Q: What does optB88-vdW//rev-vdW-DF2 give for CH3CH2O adsorbed on Ru(0001) precovered with 1.3 hfac per nm² (1.59 nm² cell, hfac: hexafluoroacetylacetonate) (remark: the same calculation in rev-vdW-DF2 missed its lab check on clean surfaces; the clean surface's cell may differ in width)?
A: The change in adsorption energy from the clean surface (positive if weaker) is -0.26 eV.

Task: estimate the r²SCAN+rVV10 result for the reaction Si-O + H2 → Si-H + H-O of one molecule with one Si-O bond in amorphous SiO_x network with stoichiometry x = 1.75 (represented by Si40O70) (a single typical 1.61 Å bond between the attacked Si (bound to 4 O) and the leaving O (bound to 2 Si, bond angle 123°)) (remark: this method missed its lab check on reaction energies; the glass is a bond-switching model).
Answer: free energy of reaction (each gas at 1 bar, 25 °C) 2.51 eV, free energy of reaction (each gas at 1 bar, 400 °C) 2.97 eV and free energy of reaction (each gas at 1 bar, 900 °C) 3.58 eV

Task: estimate the r²SCAN on HSE06 geometries result for O on P's site next to a vacancy of Ga in zinc-blende GaP [F-43m] (charge 0, spin 1, about C3v symmetry).
Answer: net spin on all the Ga atoms 0.16 electrons, net spin on all the O atoms 0.00 electrons and net spin on all the P atoms 1.84 electrons

Q: What does r²SCAN with semicore states give for an O atom (bonded to 3 In at 2.04 to 2.12 Å) in amorphous In2O3 (defect-free, quenched sample 7) (remark: such values missed their lab check; a learned potential made the glass)?
A: The quadrupole coupling C_Q of ¹⁷O is 5.54 MHz.

Q: What does HSE06 on r²SCAN geometries give for an O atom (bonded to 3 Ga; 2.95 Å from the defect) at interstitial H (charge -1; as H on metal; nearest metals Zn at 1.6 Å, Zn at 1.8 Å, Ga at 3.2 Å, Ga at 3.4 Å and Zn at 3.5 Å) in non-crystalline Ga-Zn oxide of metal composition Ga:Zn = 1:2 (remark: such values missed their lab check; a learned potential made the glass; usually not the lowest form at this charge; includes a lasting rearrangement of the glass)?
A: The quadrupole coupling C_Q of ¹⁷O is 4.94 MHz.

Q: What does RPBE on rescaled r²SCAN geometries give for an isolated [100] nanowire with a diameter of 1.48 nm, made of hafnium disilicide [Cmcm, orthorhombic] (39-atom Hf13Si26 repeat unit) (remark: this method missed its lab check on elements' work functions; partly reconstructed from the ideal cut)?
A: The work function is 3.94 eV.

Task: estimate the r²SCAN+rVV10 result for the reaction O-Sn(NMe2)3* + O3 → O-Sn(NMe2)2(NMeCH2-OOOH)* (oxidant's insertion; following O-H* + Sn(NMe2)4 → O-Sn(NMe2)3* + HNMe2; the grafted Sn is bonded to one O and one OH of the surface) on rutile SnO2(110), hydroxylated with 4.7 terminal OH/nm² and 4.7 bridging OH/nm² (1.29 nm² surface cell) (remark: not checked against measurements; an electron probably moves on adsorption; sensitive to the slab's thickness; the starting surface has a lower form; the surface has already gained unpaired spins).
Answer: adsorption energy before reaction (negative if bound) -0.98 eV

Q: What does RPBE at r²SCAN's lattice give for interstitial oxygen complexed with a silicon dopant on an aluminum site in α-aluminum(III) oxide [R-3c, rhombohedral] (charge -1, C1 symmetry, local vibrational mode: the highest of 2) (remark: its lab check passed, but had no case like this)?
A: The harmonic wavenumber (80-site cell, one k-point) is 975 cm-1.

Task: estimate the r2SCAN result for a beryllium dopant on a silicon site in 4H-carborundum [P6_3mc, hexagonal] (4H, q = 0, C1 defect symmetry) (remark: the ground state's spin is unsure).
Answer: bond length Be-C (the shortest at the defect, 96-site cell, one k-point) 1.781 Å and net spin moment 2 μB

Task: estimate the PBEsol on HSE06 geometries result for interstitial rhodium in β-trisilicon tetranitride (charge +2, spin 1/2, about Ci symmetry, nucleus: Si with 4 N at 1.70 to 1.78 Å, 2.84 Å from the atom with the most spin, mean of 2 alike).
Answer: net spin on the atom (in its Voronoi cell) 0.000 electrons

Q: What does rev-vdW-DF2 give for the reaction AlH(hfac)* → Al(hfac)* + H* on Cu(111) (hfac: hexafluoroacetylacetonate) (remark: this method puts whole depositions too far uphill)?
A: The reaction energy (each species adsorbed separately) is -0.07 eV.

Task: estimate the r2SCAN result for vacancy-assisted silicon migration in columbium carbide [Fm-3m, cubic] (substituting for Nb, as a complex with a vacant Nb site) (remark: not checked against measurements; activation energies built on it missed their lab check).
Answer: migration barrier (in all three dimensions) 3.91 eV and top of the highest hop in which the guest moves (above the lowest guest-vacancy pair) 1.10 eV

Task: estimate the HSE06 result for a missing oxygen atom complexed with a boron dopant on a magnesium site in rock-salt magnesium monoxide (charge 0, spin 1/2, about Cs symmetry, nucleus: O with 1 B at 1.50 Å and 5 Mg at 2.09 to 2.40 Å, 1.5 Å from the atom with the most spin, mean of 2 alike).
Answer: net p spin on the atom (in its PAW sphere) 0.014 electrons

Q: What does LAK on r²SCAN geometries give for an O atom (bonded to 3 In and 1 Zn; 3.12 Å from the defect) at an O vacancy with one H 2.7 Å away (charge -1; as H on metal; the missing O was bonded to 4 In; the metals nearest to the vacant site are In at 1.9 Å, In at 2.3 Å, In at 2.6 Å, In at 2.7 Å and In at 2.8 Å) in amorphous 3:1:1 indium-gallium-zinc oxide (remark: such values missed their lab check; a learned potential made the glass; it may ionize in a larger cell; metals trap two of the electrons, and in HSE06 such forms are almost never as stable as charge +1)?
A: The quadrupole coupling C_Q of ¹⁷O is -2.62 MHz.

Q: What does r2SCAN give for an In atom (bonded to 6 O; 3.35 Å from the defect) at interstitial H (charge -1; as a hydroxyl; nearest metals Zn at 2.4 Å, Zn at 2.5 Å, Zn at 2.6 Å, Zn at 2.8 Å and In at 3.3 Å) in amorphous In-Zn oxide (In:Zn = 1:1) (remark: such values missed their lab check, which had only other elements; a learned potential made the glass; it may ionize in a larger cell; metals trap two of the electrons, and in HSE06 such forms are almost never as stable as charge +1)?
A: The quadrupole coupling C_Q of ¹¹⁵In is -179 MHz and the field-gradient asymmetry η is 0.79.

Q: What does PBEsol give for the band of the antisymmetric deformation of CH3 bonded to Si (6 modes per cell) at the reacting site before the step O-SiMe3* + Si2Cl6 → O-Si(SiCl3)Cl2* + SiMe3Cl (earlier: SiMe3(NMe2) binds at O-H and loses NMe2 as HNMe2; SiCl3 = trichlorosilyl) on α-cristobalite SiO2(101) with 4.9 single silanols per nm² (1.6 nm² cell) (remark: not checked against measurements)?
A: The infrared intensity (per cell, field normal to the surface) is 11 km/mol.